| Crystal | Symmetry | System | Functional | Remark | Result |
|---|---|---|---|---|---|
| PtRh2S4 | I41/amd | neutral Pt-on-Rh antisite, 28-atom cell | DFT-r2SCAN | - | DOS within ~0.4 eV of EF 0.497 states/eV per atom |
| Fe4IrAl5 | - | slab cut parallel to the (110) plane, thickness of about 8 Å, with substitution of the outermost Al by In | BEEF-vdW | - | DOS within ~0.2 eV of EF 0.802 states/eV per atom; spin polarisation of the electronic states near the Fermi level -31.56 %; max. atomic spin moment ms 2.189 Bohr magnetons |
| Bi3As5Se12 | Pm | - | DFT (LDA) | doubtful: it includes the strain energy of another functional's geometry | enthalpy of formation -0.1 eV/atom |
| Tl2SnF2Cl4 | C2/m | - | r²SCAN+rVV10 | - | mean nearest-neighbour distance of Cl 2.435 Å |